First-principles data

With derived from AMSET without the carriers' screening of phonons (r²SCAN's bands fitted to HSE06's, with spin-orbit coupling), and from the phonons' Boltzmann equation (r²SCAN+rVV10), we obtain for Pb3 Se1 Te2 [P-3m1, #164] (temperature: 300) a peak n-type ZT at 900 K with the lattice thermal conductivity scaled from 300 K of 0.87.